BaHfAg4 [#51]
functional: r2SCAN
ΔH_f: -0.16 eV atom⁻¹

Sc2Pd5Bi3 [#166]
functional: r2SCAN+rVV10
ΔH_f: -0.56 eV atom⁻¹